DFT results

- bilayer of H-WSeTe (Te-W-Se from the bottom) on H-WSeTe (Se-W-Te from the bottom) sliding from AbA BcB to AbA CaC stacking, site letters run upward through the stack, cations lowercase and anions uppercase: r²SCAN+rVV10 (remark: not checked against measurements) area-normalized sliding barrier 1.395 meV/Å^2, maximum interfacial shear stress between the sliding layers 357 MPa, second-order 2D elastic constant C11 of a single sheet 114.2 N/m, second-order 2D elastic constant C12 of a single sheet 19.6 N/m
- adsorbed Ni atom on free-standing monolayer 2H-WSe2 under 2% biaxial compressive strain: HSE06 hybrid DFT (remark: such sites, shapes and spins missed their lab check) net magnetic moment from spin at q = +1 1 μ_B, minimum Ni–Se distance for defect charge +1 2.33 Å, h_Ni above the outer atomic plane (q = +1) 1.30 Å, Q_B(Ni) at q = +1 0.53 e, net magnetic moment from spin at q = 0 0.0 μ_B, minimum Ni–Se distance for defect charge 0 2.20 Å
- a-Si2N2O (1.7 NH2 nm⁻², 3.4 OH nm⁻², 3.4 NH nm⁻²), etch step (*N)(*O)2Si(NH2) + HF(g) + NH3(g) → (*N)(*O)2SiF + NH3(g) + NH3(g) (HF replacing NH2, with NH3 as the proton's relay), site: Si, initial bonds: O 1.63 Å, O 1.64 Å, N 1.71 Å, N 1.72 Å, bond broken: 1.71 Å, cell area: 1.18 nm²: r²SCAN+rVV10 (remark: this method missed its lab check on barriers; a higher saddle may lie on the way; its edge-sharing tetrahedra may be unusually reactive; one patch of a glass that a learned potential made; one site of one small amorphous model; the saddle covers only a later part of the step; the saddle may be that of another motion; the surface is metastable, as it has a lower form) relative TS energy (separated reactants = 0) -1.30 eV, maximum energy increase from any state to any later state along the reaction path, counting desorption 1.31 eV
- Ti2CN in I41/amd, zirconium diffusing by the vacancy mechanism, atomically ordered alloy, impurity substituting for titanium and paired with a vacant titanium site: PBEsol on r²SCAN geometries (remark: not checked against measurements; activation energies built on it missed their lab check) E_m along [100] 4.79 eV, E_m (3D), upper bound 5.09 eV, highest saddle-point energy for solute jumps, relative to the most stable solute–vacancy pair 4.31 eV
- hydroxylated monoclinic ZrO2(-111) surface (4.5 bridging OH/nm²), C atom (bonded to 4 C) of intact adsorbed tBuCOOH, at a coverage of 0.75/nm²: HSE06 ΔSCF on r²SCAN+rVV10 geometries (remark: not checked against measurements; at best metastable, as a reacted form is lower) core-level C 1s binding-energy shift (relative to C bonded to 4 C in gaseous tBuCOOH) -0.66 eV
- reaction Ni(Me-amd)2(g) → Ni(s) + CH3NC(CH3)NCH2(g) + CH3CHNCH3(g) + HCN(g) + H2(g), Me-amd: N,N'-dimethylacetamidinate: RPBE//rev-vdW-DF2 (remark: this method missed its lab check, putting depositions too far uphill) reaction energy from total electronic energies 1.70 eV, free energy change of the reaction at 200 °C, 1 bar of each gas -0.82 eV, free energy change of the reaction at 300 °C, 1 bar of each gas -1.26 eV, free energy change of the reaction at 400 °C, 1 bar of each gas -1.71 eV
- β-phase Ga2O3 (010) facet with a hydroxyl layer of 5.8 terminally bound and 5.8 bridge-bonded OH per nm², S atom (in SH; bonded to H, and to Ga of the surface; accepting an H bond from O) of the adsorbed product of the step OH* + H2S → SH* + H2O, at a coverage of 0.73/nm²: PBEsol ΔSCF on r²SCAN+rVV10 geometries (remark: its lab check passed, but had no case like this; the product may have lower forms) S 2p3/2 BE (vs. E_vac of the adsorbate-free surface, one-point calibration to experiment) 167.25 eV
- Ru(0001) with one hcp-bound O atom per four top-layer Ru atoms (2×2 periodicity), C atom (bonded to 2 H and 2 C; one of 2 alike) of intact adsorbed BuPO3H2, at a coverage of 0.57/nm²: RPBE ΔSCF on r²SCAN+rVV10 geometries (remark: its lab check passed, but had no case like this) E_B(C 1s) (E_F = 0, calibrated to one experimental line) 284.48 eV